Computed values

| crystal | space group | theory | bulk modulus B_0 [GPa] |
|---|---|---|---|
| MgAgAu2Al2 | P-3m1 | r²SCAN | 105 |
| Mn2AgAu8 | C2/m | r²SCAN | 135 |